First-principles data

r2SCAN+rVV10 run on (111) face of germanium with one hydrogen atom chemisorbed on each outermost atom, band of the torsion of CH3 bonded to N (mixed with the skeletal bend at Hf bonded to Ge and three N; Hf-N stretch of N bonded to two C and Hf; 5 modes per cell) at the reacting site after the step Ge-H* + Hf(NMe2)4 → Ge-Hf(NMe2)3* + HNMe2, 1.2 nm² supercell (remark: not checked against measurements; the product may have lower forms) finished: infrared band strength per cell for out-of-plane polarisation = 8.9 km/mol
PBEsol on HSE06 geometries run on amorphous HfO2 film on amorphous InGa3Zn2O8, O vacancy with added 2 H (charge +4; 1.0 Å into the amorphous HfO2 from the interface; nearest its centre are O at 1.5 Å, H at 1.6 Å and O at 1.8 Å) in a stack (remark: atoms' shifts narrowly missed their lab check; one small model of the interface; includes a wider rearrangement of the stack; the passivant doesn't stay bonded at the defect) finished: initial-state contribution to the defect-induced O 1s binding-energy shift of an atom 2.5 Å from the defect's center = 0.89 eV, initial-state contribution to the defect-induced O 1s binding-energy shift of an atom 2.7 Å from the defect's center = 0.55 eV, initial-state contribution to the defect-induced Hf 4f binding-energy shift of an atom 2.9 Å from the defect's center = 0.57 eV, initial-state contribution to the defect-induced O 1s binding-energy shift of an atom 3.3 Å from the defect's center = 0.88 eV, defect-induced O 1s XPS binding energy shift in the initial-state approximation for the one atom of the lower-valued of 2 types located 3.5 Å from the center of the defect = 0.43 eV, initial-state contribution to the defect-induced O 1s binding-energy shift ΔE_B of an individual atom 3.5 Å from the defect center (algebraically higher of 2 distinct shifts at that distance) = 0.91 eV
PBEsol+SOC + Landauer transport run on Ag-decorated Σ3 (112)[1-10] coherent twin boundary of bcc W, dopant on W site, 8.13 dopant atoms/nm² (remark: the same calculation in r2SCAN missed its lab check on pure metals' clean boundaries; the solute changed the boundary's structure; may not be converged) finished: segregation-induced change in GB specific resistance = 0.48 fΩ m², area-specific resistance = 1.67 fΩ m², mean electron reflection probability = 56.6 %, ballistic Landauer conductance per unit area = 0.3394 ×10¹⁵ S/m²
r2SCAN+rVV10 run on AcBbA BcCaB to AcBbA CaAbC sliding transition in a bilayer of α-In2Se3-type In2S3 with the fourfold sides facing, vertical pressure P_z = 2 GPa, site labels in bottom-up order, uppercase anions (remark: not checked against measurements) finished: lone α-In2Se3-type In2S3 layer potential step magnitude on this lattice = 1.64 V
HSE06 (relaxed in HSE06) run on fluorine substituting for oxygen in amorphous indium gallium zinc oxide (In:Ga:Zn = 3:1:2), site-averaged (remark: a learned potential made the glass; not checked against measurements; a lower hop is often missed; one hop doesn't show how mobile it is; the sites that gave a value needn't be typical) finished: lowest F hopping barrier, q = +1 = 1.17 eV
r2SCAN on HSE06 geometries run on wurtzite ZnO (space group P63mc), Cu on Zn's site next to Li on Zn's site, charge -1, spin 1/2, about Cs symmetry, nucleus: Zn with 4 O at 1.97 to 1.98 Å, 3.25 Å from the atom with the most spin, mean of 2 alike finished: C_Q(⁶⁷Zn) = -0.67 MHz, Voronoi spin population of the atom = 0.004 electrons
LDA run on layered hexagonal AlN co-doped with 4.17 cat% Be and 4.17 cat% Si, held flat, fully relaxed, single Al44Be2Si2N48 SQS (remark: not checked against measurements) finished: unit-cell dimension a = 3.252 Å, lattice constant c = 4.111 Å
r2SCAN on HSE06 geometries run on rutile germanium(IV) oxide, substitutional yttrium impurity at the germanium site (Y_Ge), charge +1, spin 1, about C2v symmetry, nucleus: O with 3 Ge at 1.88 to 1.92 Å, 2.59 Å from the atom with the most spin, mean of 4 alike (remark: in a test radical the isotropic part was over 25% off the all-electron value) finished: ¹⁷O isotropic hyperfine coupling constant = -4.35 MHz, axial component of the ¹⁷O hyperfine tensor, (A∥ − A_iso)/2 = -5.15 MHz
harmonic transition-state theory on r2SCAN+rVV10//rev-vdW-DF2 run on SiH2Cl2* dissociation into SiH2Cl* and Cl* on the Si-terminated (112) surface of tetragonal WSi2 with 18.5 preadsorbed W atoms per nm², 1.24 nm² surface supercell (remark: the same calculation in rev-vdW-DF2 missed its lab check on clean surfaces' barriers; an adsorbed state may be short-lived; the layer is metastable; only an estimate, as no saddle converged; further bonds break past the saddle) finished: log10 of the site-normalized backward rate constant in s⁻¹ at unit coverages, 300 °C = 1.5
ωB97M-V/SMD//B3LYP-D4 with 12 explicit outer waters plus a DLPNO-CCSD(T) correction found without them run on aqueous complexation reaction [Au(C3H4N2)(H2O)3]3+ + C3H4N2 = [Au(C3H4N2)2(H2O)2]3+ + H2O, ligand, in any protonation state: imidazole (remark: the same calculation in ωB97M-V/SMD missed its lab check; the method's mean absolute error on like measurements is 2.3 log units) finished: log stability constant (log₁₀ K) at 25 °C = 13.0
optB88-vdW//rev-vdW-DF2 run on reaction Cu(hfac)2(g) + SiH(CH3)3(g) → Cu(s) + Si(CH3)3(OC(CF3)(CHC(CF3)(O)))(g) + Hhfac(g), Hhfac: hexafluoroacetylacetone (enol), hfac: hexafluoroacetylacetonate (remark: this method missed its lab check, putting depositions too far uphill) finished: reaction energy (electronic) = -1.50 eV, ΔG_rxn (200 °C, each gas at 1 bar) = -1.60 eV, ΔG_rxn (300 °C, each gas at 1 bar) = -1.63 eV, ΔG_rxn (400 °C, each gas at 1 bar) = -1.67 eV
r²SCAN run on cubic yttrium sesquioxide, silicon–nitrogen complex (Si_Y–N_O), charge +1, C1 symmetry, local vibrational mode: the 3rd highest of 5, shared by the defect's Si and N (remark: its lab check passed, but had no case like this) finished: harmonic vibrational frequency = 757 cm^-1, harmonic LVM frequency ω with ³⁰Si instead of ²⁸Si as the defect Si atom = 747 cm^-1, harmonic wavenumber after ¹⁴N → ¹⁵N isotopic substitution at the defect N atom = 754 cm^-1, harmonic LVM frequency with one ¹⁶O located 1.69 Å from the defect Si replaced by ¹⁸O = 738 cm^-1
r²SCAN run on nitrogen substituting for oxygen together with added hydrogen near the amorphous Al2O3/amorphous InGaZn4O7 interface, 6.4 Å deep in a-InGaZn4O7, measured from interface 1 (remark: one site in one model; the glass itself may hold the carrier; includes a wider rearrangement of the stack; the same calculation in HSE06 missed its lab check) finished: (+5/+3) charge transition level above the a-InGaZn4O7 VBM = 0.23 eV, (+3/0) charge transition level above the a-InGaZn4O7 VBM = 0.38 eV
r2SCAN+rVV10 run on hydroxylated hexagonal La2O3(0001) surface with 10.0 OH/nm², band of the Si-O stretch of O bonded to three La and Si (mixed with the symmetric La-O stretch of O bonded to three La and Si; one mode per cell) at the reacting site after the step O-H* + SiMe3(NMe2) → O-SiMe3* + HNMe2, 1.2 nm² supercell (remark: one of several forms of this termination; the product may have lower forms) finished: average interatomic distance in the bonds that stretch = 1.623 Å, Cartesian IFC between the bonded atoms in the bond direction = 27.1 eV/Å², contrib. of named motion to band = 75 %
optB86b-vdW on r2SCAN geometries run on rhodium monosilicide (RhSi) (space group Pnma), vacancy-mediated silver diffusion, Si-site species + V_Si pair, cell setting with b < a < c (remark: the same calculation in r2SCAN missed its lab check) finished: Q at fixed vacancy concentration = 0.40 eV
optB88-vdW//rev-vdW-DF2 run on adsorbed SiH4 on Si-terminated Mo3Si(110) carrying 6.7 pre-adsorbed I per nm², 1.35 nm² surface supercell (remark: the same calculation in rev-vdW-DF2 missed its lab check on clean surfaces; an adsorbed state may be short-lived; it binds differently on the clean surface) finished: ΔE_ads relative to the clean surface (positive = weaker adsorption) = 1.01 eV
r2SCAN with semicore states run on amorphous Ga-Zn oxide (Ga:Zn = 2:1), Zn atom (bonded to 4 O at 1.98 to 2.13 Å), defect-free, quenched sample 4 (remark: such values missed their lab check; a learned potential made the glass) finished: zinc-67 quadrupolar coupling C_Q = -23.2 MHz
r2SCAN+rVV10 run on Mo(110) covered by half a monolayer of O in 3-fold hollow sites with (2×1) periodicity, band of the up-and-down vibration of H bonded to three Mo (mixed with the in-plane vibration of H bonded to three Mo; one mode per cell) at the reacting site after the step H2S → SH* + H* (H2S dissociates at a bond to H), 1.1 nm² supercell (remark: not checked against measurements; the product may have lower forms) finished: infrared band strength per cell for out-of-plane polarisation = 0.8 km/mol
binary-encounter-Bethe (BEB) theory on G0W0 levels//ωB97X-D3(BJ) run on gaseous NiPr2, name: diisopropylaminyl radical (remark: not checked against measurements) finished: electron energy at the peak of the ionisation cross section = 74 eV
r2SCAN+rVV10 run on Al impurity at the coincidence-matched Ru(0001)/bilayer-graphene heterointerface, one solute atom per 0.82 nm², matched at 13:16 surface cells, rotated by 13.9°, graphene strained by -1% and -1% (remark: the same calculation in r2SCAN missed its lab check; an idealized interface, with no sites tried inside the graphene) finished: Rice–Wang ΔW_sep per solute atom (solute on the graphene fracture surface, < 0 if embrittling) = 4.28 eV, change in the ideal work of separation per unit area, solute on the graphene side of the fracture = 0.84 J/m²
LAK on r2SCAN geometries run on ZnSe (F-43m) with Li on 1.56% of the Zn sites (3.4×10²⁰ cm⁻³), periodic array of neutral dopants, at the undoped r2SCAN lattice, no spin-orbit coupling (remark: not checked against measurements) finished: number of free holes per dopant atom = 1
r2SCAN+rVV10 run on one N atom on free-standing monolayer h-BN with an O-substituted single B vacancy (its 3 rim atoms replaced by O), in its deepest potential well (remark: bonds of the sheet break open; a lower state that displaces an atom of the sheet isn't counted) finished: out-of-plane distance from the sheet's midplane = 1.33 Å, atoms-in-molecules (Bader) charge of the nitrogen atom = -0.76 e, magnetic moment in the PAW sphere of N = 0.66 Bohr magnetons, shortest distance from the guest N to the sheet's N = 1.42 Å, minimum interatomic distance d_min between guest nitrogen and the sheet's boron = 1.46 Å, max. atomic displacement (sheet) = 1.12 Å
r2SCAN+rVV10 run on SiH3(NiPr2) adsorbed on bare bixbyite In2O3(111), coverage 0.56 per nm², reacted: its Si on 1 O, rearranged, and in the adsorbate 1 Si-H bond opened and 1 N-H bond formed, and in the surface 1 In-O bond opened (remark: not checked against measurements; electrons probably enter the slab's conduction band, so it's sensitive to the cell and method; other products may be lower) finished: adsorption energy of the reacted state relative to the gas-phase molecule (negative if exothermic) = -3.13 eV
PBE0-D3(BJ) on r2SCAN+rVV10 geometries run on Y2Si2O7 glass, reaction Si-O + HF → Si-F + H-O of one molecule with one Si-O bond, 2 typical bonds, averaged (remark: the same calculation in r2SCAN+rVV10 missed its lab check on reaction energies; a learned potential made the glass; the search is unsure in glasses with a metal; many such bonds gave no path) finished: reaction energy relative to the gas-phase molecule and the pristine glass (negative = exothermic) = 0.46 eV
G0W0@ωB97X-D3(BJ)//ωB97X-D3(BJ) run on gaseous Si2H5, name: disilanyl radical (remark: not checked against measurements) finished: vertical ionization energy from occupied level 7 (counted from the HOMO, degenerate levels as one) = 16.5 eV, vertical ionization energy from occupied level 8 (counted from the HOMO, degenerate levels as one) = 17.0 eV, vertical ionization energy from occupied level 9 (counted from the HOMO, degenerate levels as one) = 18.6 eV
HSE06 run on monoclinic hafnium(IV) oxide, niobium–fluorine complex (Nb_Hf–F_O), charge 0, spin 1, on the O site with 3 Hf at a mean 2.08 Å, about C1 symmetry, nucleus: Nb with 6 O at 2.09 to 2.27 Å and 1 F at 2.22 Å, part of the defect and with the most spin (remark: transition-metal guests' couplings missed their lab check; much of the isotropic part may be the PAW potential's error; the PAW potential put a test molecule's isotropic part far off; the orbital term is left out, and may be large) finished: A_iso(⁹³Nb) = -278 MHz
LC-ωPBE-D3(BJ)/SMD//B3LYP-D4 run on the aqueous cleavage of the Sc-O bond of ScF2(H2O)-OSc(OH)2(H2O) (a cluster model of Sc2O3) by HF, 3 further explicit waters, etchant at 1 mol/L, a path on which the metal first binds the new group (remark: this method missed its lab check; the change with temperature is unreliable; the metal has fewer neighbors than in many solids, so may react far more easily than its film; the metal may hold too few waters; ωB97M-V's barriers on metals are below measured ones; forms with a further bridge, which can be much lower, were left out) finished: log10(k_Eyring/s⁻¹) per bond at 80 °C with 1 mol/L etchant = 6.4
r2SCAN on PBEsol geometries run on elemental rhodium (Rh) (space group Fm-3m), indium atoms randomly occupying rhodium lattice sites, 2.9 for every 100 atomic sites of the perfect crystal finished: approximate percentage of the projected density of states at E_F on Rh atoms = 100 %, approximate percentage of the projected density of states at E_F on In atoms = 0.0 %
HSE06 run on wurtzite AlN (space group P63mc), Co on Al's site, charge +1, spin 5/2, about C3v symmetry, nucleus: Al with 4 N at 1.89 Å, 4.99 Å from the atom with the most spin (remark: the isotropic part lacks core polarization) finished: principal ²⁷Al hyperfine coupling of smallest magnitude = 0.03 MHz, ²⁷Al principal hyperfine constant A_ii (middle in magnitude) = 0.03 MHz, ²⁷Al principal hyperfine constant A_ii (largest in magnitude) = 0.52 MHz
HSE06 run on H_i near the Si3N4/Al0.25Ga0.75N interface, both polar faces of Al0.25Ga0.75N, N-face Al0.25Ga0.75N(000-1)/a-Si3N4 interface 2, 0.1 Å inside the Si3N4, first shell of 1 N for defect charge +1 and 1 Si for -1 (remark: one site in one model; one charge is only metastable; the H stays a proton, with its electrons on the stack's own atoms; this method missed its lab check) finished: E_t − E_v (+1/0), Al0.25Ga0.75N = 5.13 eV, (+1/0) charge transition level below the CBM of Al0.25Ga0.75N = -1.40 eV, (+1/0) charge transition level above the a-Si3N4 VBM = 4.63 eV, separation between the amorphous Si3N4 conduction-band edge and the +1/0 trap level, E_C − E_t = -0.18 eV
BEEF-vdW on rev-vdW-DF2 geometries run on bare Ir(111), ordered monolayer of the carboxylic acid C12H24O3 (R-COOH → RCOO* + ½ H2, R = 11-hydroxyundecyl), 5.24 molecules per nm², 1 per cell (remark: this kind of calculation missed its lab check; such changes were mostly too negative) finished: work function change upon coating = -1.77 eV
harmonic transition-state theory on optB88-vdW//rev-vdW-DF2 run on the reaction Ru(C2H5)Cp(CO)2* → Ru(C2H4)Cp(CO)2* + H* on Ru(0001) precovered with 3.1 C2H5 per nm², 1.59 nm² cell (remark: the same calculation in rev-vdW-DF2 missed its lab check on clean surfaces' barriers; the barrier may be too high, as the path starts above the reactants' lowest state; any barrier to entering the layer is left out; may be too fast, as any rise to the separated fragments isn't counted) finished: log10 of the reactive sticking coefficient at 300 °C, neglecting site blocking by the layer = 0.0